Simulation summary

Crystal & Space group & System & Theory & Remark & Result \\
\hline
GaPtMn & P6$_{3}$/mmc, #194 & -0.5% uniaxial strain along [1-100] & PET-OMat-S (machine-learned potential) & - & ΔE vs. the undeformed cell 0.168 meV per atom; stress along the uniaxial loading direction (positive for tension) -0.692 GPa \\
CrV$_{2}$Li$_{3}$O$_{6}$ & C2/m, #12 & - & PBE+U & - & magnetic moment per atom 0.0 μB/atom \\
Al$_{4}$Fe$_{2}$Be$_{5}$ & C2/m, #12 & -1.2% biaxial strain in the (001) plane & DFT (PBE) & - & electronic DOS in a window of about ±0.4 eV centered on the Fermi energy 0.379 states/eV per atom; ΔE vs. the undeformed cell 3.273 meV per atom; average in-plane stress (σ$_{xx}$ + σ$_{yy}$)/2 (tensile > 0) -3.865 GPa \\
copper magnesium oxide (CuMgO2) & P-6m2 & - & MACE-MPA-0 (machine-learned potential) & - & average volume per atom 11 Å^3/atom \\
CdO & - & sheet & DFT (PBEsol) & without LO-TO splitting & ω$_{max}$(Γ) 375 1/cm \\
K$_{2}$SbNbO$_{6}$ & Pm, #6 & - & vdW-DF2 & - & theoretical min. direct gap 1.481 eV \\
InAlSb2 & Pmn21 & - & DFT (PBEsol) & - & ρ$_{calc}$ 5.034 g cm⁻³; ⟨d$_{NN}$⟩ 2.700 Å; a 4.475 Å; b-axis length 7.736 Å; unit-cell edge length c 7.344 Å; mean radius of the first coordination shell around the antimony site 2.713 Å \\
In3GaAl2Sb6 & Cm & -2.4% uniaxial strain along [100] & SevenNet-l3i5+D3(BJ) (machine-learned potential) & - & average volume per atom 31 Å^3/atom \\